Computed values

Sn-doped Sr3Ti2O7 (Ruddlesden-Popper phase, 2 Ti replaced per 2 formula units), lowest-energy configuration found, relaxed to zero stress, space group P21/m | r²SCAN+rVV10 (remark: not checked against measurements) | share of O in the valence band edge 0.97 | share of Ti in the conduction band edge 0.87 | share of O in the conduction band edge 0.07
anatase TiO2:La,P (1 La and 1 P at Ti sites, 8-formula-unit cell), stress-free P1 structure, lowest-energy arrangement identified | r²SCAN+rVV10 (remark: not checked against measurements; the anatase cell is probably only metastable; the anatase cell is partly reconstructed) | share of O in the valence band edge 0.95 | share of Ti in the conduction band edge 0.96